Calculated properties

Calculations on adsorbed SiCl2 on Si(111):H with every surface Si site bearing one H (coverage 0.87 per nm², intact) with r2SCAN+rVV10 yield a shortest Si-H bond length between adsorbate and surface of 1.90 Å and a largest change in Si-Cl bond length on adsorption of 0.028 Å.